NiAuAg6In4 in Cm, -1% biaxial strain in the (010) plane / PBEsol / density of states within about 0.4 eV of the Fermi energy: 0.347 states/eV per atom / strain energy per atom: 1.668 meV/atom / mean in-plane stress (negative in compression): -1.521 GPa
Ru3PtNi3Ge4 in P3m1, No. 156, (0001) in-plane biaxial strain of -2.25% / PBE / density of states within about 0.4 eV of the Fermi energy: 0.707 states/eV per atom
MnP-type palladium monosilicide in Pnma, No. 62 / r²SCAN+rVV10 / density of states within about 0.4 eV of the Fermi energy: 0.267 states/eV per atom
Ta2Mo2SeTe7 in Pm, +2.25% biaxial strain in the (001) plane, other dimensions held / rVV10 / density of states within about 0.4 eV of the Fermi energy: 0.516 states/eV per atom / strain energy per atom: 11.96 meV/atom / mean in-plane stress (negative in compression): 3.086 GPa
VSnSe4 in P2/m, No. 10 / r2SCAN / density of states within about 0.4 eV of the Fermi energy: 0.508 states/eV per atom / largest local magnetic moment (spin contribution): 1.502 μB
MgCr6Al2GaAs3 in P-6m2, No. 187, (0001) in-plane biaxial strain of +0.5% / TPSS / density of states within about 0.4 eV of the Fermi energy: 0.690 states/eV per atom
LaFe4P12 in Im-3, No. 204, -2.4% [111] uniaxial strain / TPSS / density of states within about 0.4 eV of the Fermi energy: 0.293 states/eV per atom
W2TiMoSe8 in Pmm2, No. 25, at p = 1 GPa / r2SCAN / density of states within about 0.4 eV of the Fermi energy: 0.247 states/eV per atom
AgSe in C2/c / LDA / density of states within about 0.4 eV of the Fermi energy: 0.401 states/eV per atom
In3Cu5O4 in Cm, No. 8, under biaxial strain of -3% in the (010) plane, other dimensions fixed / LDA (remark: doubtful: the average over energy may be far from the value at the Fermi level itself, and can even change the other way) / density of states within about 0.4 eV of the Fermi energy: 0.178 states/eV per atom
NiAs-type chromium antimonide, ferromagnetic / PBE / density of states within about 0.4 eV of the Fermi energy: 0.573 states/eV per atom / electron spin polarization in an energy window around EF: 33.69 % / largest local magnetic moment (spin contribution): 2.655 μB [measured: CrSb (hexagonal, P63/mmc): ordered moment = 2.7 μB (for Cr, neutron diffraction)]
HfZrMoN3 in P3m1, +2.4% biaxial strain in the (0001) plane / LDA / density of states within about 0.4 eV of the Fermi energy: 0.423 states/eV per atom / strain energy per atom: 19.95 meV/atom / mean in-plane stress (negative in compression): 12.31 GPa
Sc2OSeTe in P1, No. 1 / PBEsol / density of states within about 0.4 eV of the Fermi energy: 0.146 states/eV per atom / E − E(R3m ordering): 5.366 meV/atom
FeNiO2 in P3m1, No. 156 / r2SCAN / density of states within about 0.4 eV of the Fermi energy: 0.475 states/eV per atom / electron spin polarization in an energy window around EF: -99.96 % / largest local magnetic moment (spin contribution): 3.722 μB
tungsten trisulphide (WS3) in P6/mmm, No. 191, at p = 3 GPa / GFN1-xTB (tight binding) / density of states within about 0.4 eV of the Fermi energy: 0.293 states/eV per atom
Ta2ZrTiO8 in Pmm2, No. 25 / RPBE+U (remark: doubtful) / density of states within about 0.4 eV of the Fermi energy: 0.330 states/eV per atom / electron spin polarization in an energy window around EF: -0.28 %
TiV2NbO8 in C2/m, No. 12 / r2SCAN / density of states within about 0.4 eV of the Fermi energy: 0.355 states/eV per atom / electron spin polarization in an energy window around EF: 98.65 % / largest local magnetic moment (spin contribution): 1.422 μB
TaNb2Ru9 in P-3m1, -2.4% biaxial strain in the (10-10) plane / LDA / density of states within about 0.4 eV of the Fermi energy: 1.058 states/eV per atom
Cu3Te2Se in P-6m2, No. 187 / PBEsol / density of states within about 0.4 eV of the Fermi energy: 0.356 states/eV per atom
Mn2FeTe3 in R32, No. 155, (0001) in-plane biaxial strain of -1.5% / PBE / density of states within about 0.4 eV of the Fermi energy: 1.012 states/eV per atom / electron spin polarization in an energy window around EF: -38.82 % / largest local magnetic moment (spin contribution): 3.609 μB / strain energy per atom: 2.343 meV/atom / mean in-plane stress (negative in compression): -1.204 GPa
VO2(B) in C2/m, -2% uniaxial strain along [100] / vdW-DF-cx / density of states within about 0.4 eV of the Fermi energy: 0.413 states/eV per atom / electron spin polarization in an energy window around EF: 84.77 % / largest local magnetic moment (spin contribution): 1.108 μB
WMoN2 in P-3m1, No. 164 / LDA (remark: doubtful: the cells may differ in a second way, such as a distortion that only some of them made, so their differences needn't come from the stated change) / density of states within about 0.4 eV of the Fermi energy: 0.439 states/eV per atom / E − E(Cm ordering): 8.853 meV/atom
Nb5N6 in P6_3/mcm, No. 193 / PBEsol (remark: doubtful) / density of states within about 0.4 eV of the Fermi energy: 0.286 states/eV per atom
WReS4 in Pm, No. 6 / PBE+D3(BJ) / density of states within about 0.4 eV of the Fermi energy: 0.297 states/eV per atom